Computed values

According to r2SCAN+U, CrPaZrO6 [P-31c] has a mean Cr spin moment together with the spin it induces in its surroundings of 3 μB.

At the r2SCAN+rVV10 level, Rb2ReBr5F [I4mm] shows a mean Re spin moment together with the spin it induces in its surroundings of 3 μB.

At the r2SCAN+rVV10 level, FeC6H2O4N2·2H2O [P-1] shows a mean Fe spin moment together with the spin it induces in its surroundings of 4 μB.

According to r2SCAN+U, pyrochlore Y₂V₂O₇ has a mean V spin moment together with the spin it induces in its surroundings of 1 μB.

According to r2SCAN+rVV10, K₂CrS₃ [C2/c] has a mean Cr spin moment together with the spin it induces in its surroundings of 2 μB.

According to r2SCAN+U+rVV10, KYFeCl₆ [C2] has a mean Fe spin moment together with the spin it induces in its surroundings of 4 μB.

According to r²SCAN, ZnNi₂IrO₆ [R3] has a mean Ir spin moment together with the spin it induces in its surroundings of 2.06 μB.

According to r2SCAN+U, LiCrW₂O₈ [C2/c] has a mean Cr spin moment together with the spin it induces in its surroundings of 3 μB.

According to r2SCAN+U, CsLiMoF₆ [C2] has a mean Mo spin moment together with the spin it induces in its surroundings of 2 μB.

At the r²SCAN level, CrRuO₄ [Cmmm] shows a mean Cr spin moment together with the spin it induces in its surroundings of 2.24 μB and a mean Ru spin moment together with the spin it induces in its surroundings of 2.09 μB.

At the r²SCAN level, Sr2ZnIrO6 [I4/m] shows a mean Ir spin moment together with the spin it induces in its surroundings of 2.84 μB.

According to r2SCAN+U, CrTiAsO₆ [P-31c] has a mean Cr spin moment together with the spin it induces in its surroundings of 3 μB.